Q: What does HISS give for yttrium zirconium oxide (YZrO$_2$) [No. 123]?
A: The average DOS within approximately ±0.2 eV of the Fermi level is 0.381 states/eV per atom and the mean Fermi velocity ⟨v$_F$⟩ is 6.471 10⁵ m/s.